DFT results

We ran optB86b-vdW on a 5-layer stack of BN in Ab Bc Ca Ab Ba stacking (sites lettered from the bottom, anions in capitals) (remark: not checked against measurements) and found that its average electrostatic potential at the atoms of layer 2 relative to those of layer 1 (layers numbered from the bottom) is 163.1 mV, its average electrostatic potential at the atoms of layer 3 relative to those of layer 2 (layers numbered from the bottom) is 147.1 mV, its average electrostatic potential at the atoms of layer 4 relative to those of layer 3 (layers numbered from the bottom) is 142.9 mV and its average electrostatic potential at the atoms of layer 5 relative to those of layer 4 (layers numbered from the bottom) is -19.2 mV.